Computed values

lithium iodide (Fm-3m) by B3LYP => frequency of the highest optical mode at Γ with LO–TO splitting 256 cm⁻¹, wavenumber of the LO mode at the zone centre 256 cm⁻¹